- Ti3B2O [C2/m]: r²SCAN density of electronic states g(E) within roughly 0.4 eV on either side of the Fermi level 0.256 states/eV per atom
- Zr₂WTi₂C₅ [R-3m], external pressure of 16 GPa: HSE12s density of electronic states g(E) within roughly 0.4 eV on either side of the Fermi level 0.164 states/eV per atom
- Fe₂Co₅Ni₅ [C2/m], +1% (010) biaxial strain, out-of-plane dimension fixed: PBEsol density of electronic states g(E) within roughly 0.4 eV on either side of the Fermi level 1.064 states/eV per atom, spin polarization ratio near the Fermi energy -59.01 %, highest spin moment of any atom 2.687 μB, E(ε) − E(0) 3.234 meV atom⁻¹, average in-plane stress (tensile positive) 4.750 GPa
- Ta4VW [P4mm]: PBEsol density of electronic states g(E) within roughly 0.4 eV on either side of the Fermi level 1.216 states/eV per atom
- MnPd₃Ag₄ [Immm], NM calculation: optB88-vdW density of electronic states g(E) within roughly 0.4 eV on either side of the Fermi level 1.201 states/eV per atom
- Nb₃VSe₁₀ [Pm]: LDA density of electronic states g(E) within roughly 0.4 eV on either side of the Fermi level 0.256 states/eV per atom
- Y₆Ir₃CoNi₂Zn₃ [Imm2], uniaxial strain ε = -1.5% along [001]: PBEsol density of electronic states g(E) within roughly 0.4 eV on either side of the Fermi level 0.678 states/eV per atom, E(ε) − E(0) 1.586 meV atom⁻¹, σ (uniaxial, tension positive) -1.733 GPa
- HfMoZr₄N₆ [Pm], uniaxial ε_[001] = +2.4%, ε⊥ = 0: HISS+SOC density of electronic states g(E) within roughly 0.4 eV on either side of the Fermi level 0.256 states/eV per atom
- TiVO4 [Cmmm]: PBEsol density of electronic states g(E) within roughly 0.4 eV on either side of the Fermi level 0.455 states/eV per atom, spin polarization ratio near the Fermi energy 83.55 %, highest spin moment of any atom 0.917 μB, energy per atom referenced to the I41md atomic arrangement 14.58 meV atom⁻¹
- ZrCoGe [Pnma], +1% (001) biaxial strain, out-of-plane dimension fixed: HSE06 density of electronic states g(E) within roughly 0.4 eV on either side of the Fermi level 0.460 states/eV per atom, E(ε) − E(0) 3.511 meV atom⁻¹, average in-plane stress (tensile positive) 3.648 GPa
- Sn₆N₆TeS₂ [P-31m]: r²SCAN density of electronic states g(E) within roughly 0.4 eV on either side of the Fermi level 0.188 states/eV per atom, C11 208.8 GPa, C12 97.33 GPa, C13 77.01 GPa, C33 183.1 GPa, C44 13.79 GPa
- Au₂Cu [Cmcm]: r²SCAN density of electronic states g(E) within roughly 0.4 eV on either side of the Fermi level 0.271 states/eV per atom, energy per atom referenced to the I4/mmm atomic arrangement 19.31 meV atom⁻¹
- Zr5Se6Te4 [P-3m1], +1% biaxial strain in the (0001) plane: r²SCAN density of electronic states g(E) within roughly 0.4 eV on either side of the Fermi level 0.235 states/eV per atom
- Ta₅S₈ [C2/m], external pressure of 4.5 GPa: r2SCAN+D3(BJ) density of electronic states g(E) within roughly 0.4 eV on either side of the Fermi level 0.301 states/eV per atom
- TiRh4Zn2Ge [P4/mmm], P4/mmm order with 33% unlike pairs: r²SCAN density of electronic states g(E) within roughly 0.4 eV on either side of the Fermi level 0.300 states/eV per atom, configurational energy relative to the ordered P4/mmm structure containing 100% unlike pairs -17.34 meV atom⁻¹
- ZrTa₂Fe₃ [P4/mmm], ferromagnetic configuration: PBEsol density of electronic states g(E) within roughly 0.4 eV on either side of the Fermi level 0.812 states/eV per atom, spin polarization ratio near the Fermi energy 45.19 %, highest spin moment of any atom 0.888 μB
- selenospinel CuRh₂Se₄: PBEsol density of electronic states g(E) within roughly 0.4 eV on either side of the Fermi level 0.440 states/eV per atom
- MgZrIrRh [P-42m]: HSEsol+SOC density of electronic states g(E) within roughly 0.4 eV on either side of the Fermi level 0.224 states/eV per atom
- MgLu2B6 [P63/mmc]: WC density of electronic states g(E) within roughly 0.4 eV on either side of the Fermi level 0.278 states/eV per atom
- IrAlO₄ [I4₁md], uniaxial strain ε = -1% along [110]: optB88-vdW density of electronic states g(E) within roughly 0.4 eV on either side of the Fermi level 0.321 states/eV per atom
- Co6Sn5Al [Cmmm], +3.6% biaxial strain in the (010) plane, other dimensions held: PBEsol density of electronic states g(E) within roughly 0.4 eV on either side of the Fermi level 0.683 states/eV per atom, spin polarization ratio near the Fermi energy -38.73 %, highest spin moment of any atom 0.785 μB, E(ε) − E(0) 32.02 meV atom⁻¹, average in-plane stress (tensile positive) 9.150 GPa
- Pd₂Pt₇AuAg [Cm], ε_biax = +1% in the (010) plane: WC density of electronic states g(E) within roughly 0.4 eV on either side of the Fermi level 1.312 states/eV per atom
- NbCo2Ag [Fm-3m]: PBEsol density of electronic states g(E) within roughly 0.4 eV on either side of the Fermi level 0.728 states/eV per atom
- WMoRu₅Ir [P1]: PBEsol density of electronic states g(E) within roughly 0.4 eV on either side of the Fermi level 0.843 states/eV per atom, energy per atom referenced to the Amm2 atomic arrangement 0.565 meV atom⁻¹